Computed values

Sc3AlN4 (space group R-3m), S substituting for N (next to 6 Sc), 25% S by GGA-PBEsol -> calculated widest DOS gap near the Fermi level EF 0.202 eV, calculated energy of the lowest unoccupied state relative to the highest occupied state 0.000 eV
KBiS2 (space group R-3m), Sb substituting for S, 1 in 14 by HSE (remark: doubtful) -> total spin moment per cell 1 μ_B